Calculated properties

DFT-HSE06 run on rock-salt MgO, B_Mg–Li_Mg complex, charge -1, spin 1/2, about Cs symmetry, nucleus: O with 1 B at 1.51 Å, 4 Mg at 2.07 to 2.33 Å and 1 Li at 2.13 Å, 1.51 Å from the atom with the most spin, mean of 2 alike finished: principal ¹⁷O hyperfine value (smallest in size) = -54.2 MHz, principal ¹⁷O hyperfine value (middle in size) = -54.8 MHz, principal ¹⁷O hyperfine value (largest in size) = -75.6 MHz, core-polarization part of the isotropic ¹⁷O hyperfine coupling = 3.67 MHz
PBEsol on rescaled r2SCAN geometries run on orthorhombic TiSi2 (Fddd), freestanding (010) thin film (t = 1.24 nm), at 300 K with current in the [100] direction, ordered nitrogen adatoms on the upper surface at 4.9 per nm², 18 atomic planes, both surfaces ending in silicon and cut 0.72 Å above the nearest underlying titanium plane, axes a, b, c in order of increasing length (remark: not checked against measurements; partly reconstructed from the ideal cut) finished: ballistic conductance per width (Fermi level shifted by -0.2 eV) = 7.67 G₀/nm, ballistic conductance per width (Fermi level shifted by -0.1 eV) = 7.41 G₀/nm, ballistic conductance per width (Fermi level shifted by +0.1 eV) = 6.88 G₀/nm, ballistic conductance per width (Fermi level shifted by +0.2 eV) = 7.07 G₀/nm
r2SCAN+rVV10 run on clean Al(111) surface, band of the antisymmetric Ru-C stretch of C bonded to O and Ru (mixed with the skeletal bend at C bonded to three C and Ru; 2 modes per cell) at the reacting site after the step Ru(dmbd)(CO)3 → Ru(dmbd)(CO)2* + CO* (dmbd = 2,3-dimethylbutadiene), cell area 1.1 nm² (remark: the product may have lower forms) finished: mean length of the stretching bonds = 1.889 Å, Cartesian force constant between the bond's two atoms (along the bond) = 11.2 eV/Å², share of the named motion in the band = 40 %
ωB97M-V//ωB97X-D3(BJ) run on the gas-phase dissociative electron attachment e⁻ + Cr(CO)4(OH2) → Cr(CO)3(OH2)⁻ + CO (remark: not checked against measurements; the double hybrid and the other functionals disagree; a ground state's spin is unsure) finished: thermochemical threshold energy at 0 K = 0.82 eV
DFT-r2SCAN run on amorphous Ga-Zn oxide (Ga:Zn = 5:1), 14 non-hydroxyl O atoms (those within 4 Å of the defect) at interstitial H (charge +1; as a hydroxyl; nearest metals Ga at 2.4 Å, Zn at 2.5 Å, Zn at 2.5 Å, Ga at 2.6 Å and Ga at 2.8 Å) (remark: not checked against measurements; a learned potential made the glass; without the cell's charged background, about 0.2 eV higher per unit of positive charge) finished: mean initial-state O 1s binding-energy shift (relative to the same atoms without the defect) = 0.16 eV
BEEF-vdW on rescaled rev-vdW-DF2 geometries run on subsurface interstitial S under the Pt(111) surface, 2.1 S atoms/nm², most stable site 2.15 to 4.3 Å deep (remark: the same calculation in rev-vdW-DF2 missed its lab check on pure metals; in this small cell a structure with slid planes lies lower) finished: absorption energy (S taken from gaseous H2S minus H2, negative if exothermic) = 2.14 eV, energy relative to S on the surface = 3.93 eV
TASK run on interstitial carbon near the Si(001)/SiO2 interface (model 2), depth 1.3 Å in Si (interface 1), bonded to 3 Si in charge state +1 and to 3 Si in charge state -2 (remark: one site in one model; includes a wider rearrangement of the stack; the defect moves or rebonds away from this site; the same calculation in HSE06 missed its lab check) finished: effective correlation energy U (charge 0) = 1.57 eV
r2SCAN+rVV10//rev-vdW-DF2 run on bond-breaking step RhCl(PF3)2* → Rh(PF3)2* + Cl* on hydrogen-precovered rhodium (211), 11.2 H nm⁻², surface cell area 1.78 nm² (remark: the same calculation in rev-vdW-DF2 missed its lab check on clean surfaces' barriers; no saddle, as the path falls straight to the products; the slab's lower magnetic state isn't used; a reactant or product has no intact minimum) finished: energy of the proposed path's top relative to the gas-phase reactant = -4.22 eV
r2SCAN on HSE06 geometries run on 4H-SiC (P63mc), P on Si's site next to vanadium (V, which isn't a vacancy) on Si's site, 4H polytype, charge 0, spin 1, on the quasi-cubic site of Si and the quasi-cubic site of Si, about C1 symmetry, nucleus: V with 4 C at 2.01 to 2.06 Å, part of the defect and with the most spin (remark: not checked against measurements; the sign means little, as η is near 1) finished: quadrupole coupling eQVzz/h of ⁵¹V = 1.20 MHz
r2SCAN+rVV10 run on hydroxylated anatase TiO2(001), with 4.7 terminal OH per nm², C atom (in C2H6Al; bonded to 3 H and Al; C-Al 1.97 Å) of the adsorbed product of the step O-H* + AlMe3 → O-AlMe2* + CH4, coverage 0.78 per nm² (remark: the real surface's full reconstruction is left out; the product may have lower forms) finished: shortest bond length C-H = 1.09 Å, longest bond length C-H = 1.10 Å, height above the adsorbate-free surface's top heavy atom = 2.2 Å
DFT-r2SCAN run on a Si vacancy near the interface of SiO2 on the polar faces of 4H-SiC (model 3), 0.6 Å into the 4H-SiC from interface 1, the Si face, (0001), of 4H-SiC against SiO2, at a site bonded to 3 C + 1 O (remark: one site in one model; the defect moves or rebonds away from this site; includes a wider rearrangement of the stack; its rebonding leaves an atom further out short of a bond; a broken-symmetry spin state; the same calculation in HSE06 missed its lab check) finished: effective correlation energy U (charge +1) = 0.95 eV, effective correlation energy U (charge 0) = 0.23 eV
r2SCAN+rVV10 on r2SCAN geometries run on MoSi2 (I4/mmm), cleavage through a sheet of Zr on Mo sites in the (001) plane, C11b structure, 2.44 Zr per nm² or 1 per 4 primitive cells of the plane, neutral cell, cut between atomic planes 1.33 Å apart, with Si outermost on both sides (remark: not checked against measurements) finished: change in the relaxed work of separation per Zr atom (its segregation energy from the crystal to the new surface, negative if it embrittles) = -1.81 eV, relative change in the relaxed work of separation (from the pure crystal's) = -12.9 %, relaxed work of separation (both faces together) = 4.77 J/m²